Simulation summary

LDA gives Fe substituting for Rh (next to 2 Cu, 6 Mg and 6 Rh) in Mg5Rh6Cu (C2/m) (1 in 12) (remark: doubtful: it includes the strain energy of another functional's geometry) an energy of substitution of 0.96 eV.

LDA gives Y3InO (P63/mmc) an average DOS within approximately ±0.4 eV of the Fermi level of 0.838 states/eV per atom.

PBEsol gives a neutral V_N center (next to 4 Sc and 2 Ti) in Sc3TiN4 (Cmmm) (32-atom supercell, referenced to the pure elements) a formation energy E_f of 3.66 eV.

HSE06 predicts that a neutral V_Sb center in YPd2Sb (P63/mmc) (32-atom supercell, referenced to the pure elements) (remark: doubtful: it includes the strain energy of another functional's geometry) has a formation energy E_f of 2.96 eV.

PBEsol gives a neutral In_Ga center in In3GaAs4 (P-4m2) (32-atom supercell, referenced to the pure elements) a formation energy E_f of 0.13 eV.

HSE06 predicts that a (100) slab of Ag5F3Br2 (C2/m) (15.4 Å thick) has an E_vac − E_VBM of 6.24 eV.

HSE06 predicts that Ti4RuNi3Si4 (Pm) has an average DOS within approximately ±0.4 eV of the Fermi level of 0.464 states/eV per atom.

optPBE-vdW predicts that a neutral V_Ga center in TiPt2Ga (Pmmn) (32-atom supercell, referenced to the pure elements) (remark: doubtful: it includes the strain energy of another functional's geometry) has a formation energy E_f of 0.76 eV.

PBEsol predicts that LaYBi (P4/nmm) has an average DOS within approximately ±0.4 eV of the Fermi level of 1.108 states/eV per atom, a G_Hill of 29.51 GPa, a Young's modulus (Voigt–Reuss–Hill average) of 75.37 GPa, an elastic constant C11 of 87.92 GPa, an elastic constant C12 of 50.15 GPa and an elastic constant C13 of 27.80 GPa.

MACE-MPA-0 (machine-learned potential) gives Fe2PtCoNi5 (Cm) an atomic volume of 11.8 Å³/atom.

rVV10 gives a free-standing 2D crystal of Sb3AsS6 (Pmc21) (2-layer) a cleavage energy of 0.53 J m-2.

r2SCAN predicts that a neutral v_S center (site 4 of 4) in W2MoVS8 (Imm2) (24 atoms/cell) has an average DOS within approximately ±0.4 eV of the Fermi level of 0.220 states/eV per atom, a spin polarisation of the electronic states near the Fermi level of -9.60 %, a net spin magnetization integrated over the cell of 1.306 μB and a maximum atom-resolved spin moment of 0.773 μB.

PBEsol predicts that Si4C3Sn (R3m) (remark: without LO-TO splitting) has a highest Γ-point phonon frequency of 813 cm⁻¹.

LDA predicts that tantalum nitride (I41md) (remark: doubtful: it includes the strain energy of another functional's geometry) has a formation enthalpy of -1.53 eV atom⁻¹. Experimentally, TaN (hexagonal) has a formation enthalpy of -251 kJ/mol (298 K).

r²SCAN+rVV10 predicts that cubic potassium bismuthide has a computed largest gap near EF of 0.689 eV and a computed energy separation between the highest filled and lowest empty states of 0.689 eV.

SevenNet-0 (machine-learned potential) gives a neutral As_i center in Cs2Sr2AsBi (P4mm) (24-atom supercell, referenced to the pure elements) (remark: doubtful: it relaxed to a cell whose proportions differ from the given one's by over 8%) a formation energy E_f of -0.13 eV.

optB88-vdW predicts that a film, in (0001) orientation, of VCo3 (roughly 14 Å in thickness, outermost Co sites occupied by Ru) has an average DOS within approximately ±0.2 eV of the Fermi level of 1.200 states/eV per atom.

r²SCAN+D3(BJ) gives a P_As center in thortveitite-type calcium pyroarsenate (substitution level 1/6) (remark: doubtful: it includes the strain energy of another functional's geometry) an energy of substitution of -3.91 eV.

PBEsol gives BaIrNiAs2 (I-4m2) a lowest Γ-point phonon frequency excluding acoustic modes (imaginary reported as negative) of 80.79 cm⁻¹.

HSE06 predicts that a (101) slab of Sc5Ru4In (P4/mmm) (9.4 Å thick) (remark: doubtful) has an average DOS within approximately ±0.2 eV of the Fermi level of 0.543 states/eV per atom.

BLYP predicts that the (010) surface of K2N2F (C2/m) (5.7 Å film) has an average DOS within approximately ±0.2 eV of the Fermi level of 0.611 states/eV per atom.

HSE06 predicts that S substituting for As in B4PAsSb2 (Pmm2) (1 in 8) has a computed largest gap near EF of 0.721 eV and a computed energy separation between the highest filled and lowest empty states of 0.000 eV.

mBEEF predicts that a Se_C center in antifluorite dimagnesium carbide (substitution level 1/16) has an energy of substitution of 0.26 eV.

r2SCAN predicts that a neutral H_i center in SnTiF6 (C2/c) (48-atom supercell, referenced to the pure elements) has a formation energy E_f of 0.92 eV.